First-principles data

hydroxylated (-111) face of monoclinic-phase ZrO2 bearing 4.5 bridging OH groups per square nanometer, surface Zr atom (bonded to 7 O, and to O of the adsorbate; 1.9 Å below the adsorbate-free surface's top heavy atom) beside reacted H2O2 (split into HO2 (on Zr) and H (on O)), adsorbed at a surface density of 0.75 × 10¹⁴ per cm² / r²SCAN on r²SCAN+rVV10 geometries (remark: other products may be lower) / Bader charge on Zr in the ground state: 2.67 e / Bader charge on Zr in the core-hole state, including the charge of the hole: 2.71 e
ordered Hf0.5Zr0.5O2 (space group Pc), F_{O}–H_{i} pair, polar o-phase, (001) planes stacked Hf/Zr/Hf/Zr, q = 0, O site with 2 × d(Zr–O) of 2.04–2.16 Å and 1 × d(Hf–O) of 2.13 Å / r²SCAN / Bader charge of one Zr atom 2.1 Å from the defect center: 2.60 e / Bader charge of one Zr atom 2.2 Å from the defect center: 2.68 e / Bader charge of one O atom 2.4 Å from the defect center: -1.35 e / Bader charge of one Hf atom 2.5 Å from the defect center: 2.66 e / average net Bader charge of 2 oxygen atoms at a distance of 2.7 Å from the defect centre: -1.31 e / average net Bader charge of 2 oxygen atoms at a distance of 2.8 Å from the defect centre: -1.32 e